According to rev-vdW-DF2, the reaction Ru(Me-amd)2(CO)2* → Ru(Me-amd)2(CO)* + CO* on Ru(0001) precovered with 10.1 H per nm² (1.59 nm² cell, Me-amd: N,N'-dimethylacetamidinate) (remark: the search may have missed a lower arrangement of the layer) has a Ru-C distance in the transition state (breaking bond) of 2.34 Å, a magnitude of the transition state's imaginary frequency (rigid slab) of 84 cm-1, a net Bader charge on the adsorbate in the transition state of -0.54 e and a zero-point correction to the forward barrier of 0.02 eV.